Computed values

[DFT (r2SCAN)] CsRb3Pb4Br12 (Pm): ΔHf = -1.59 eV atom⁻¹
[DFT (r2SCAN)] In6P5As (P-4m2): ΔHf = -0.38 eV atom⁻¹
[r2SCAN+SOC] Sn2Cu (I4/mcm): ΔHf = 0.16 eV atom⁻¹
[hybrid DFT (HSE06)] NaAgH3 (I4/mmm): ΔHf = 0.09 eV atom⁻¹
[hybrid DFT (HSE06)] ordered Cd0.6Hg0.4S (R3m): ΔHf = -0.57 eV atom⁻¹
[DFT (r2SCAN)] CaAgAsO4 (I-4): ΔHf = -1.73 eV atom⁻¹
[DFT-LDA] Sc2Al3 (P4/m): ΔHf = -0.48 eV atom⁻¹
[DFT-LDA] NbSbO5 (P4/n) (remark: doubtful: it includes the strain energy of another functional's geometry): ΔHf = -2.19 eV atom⁻¹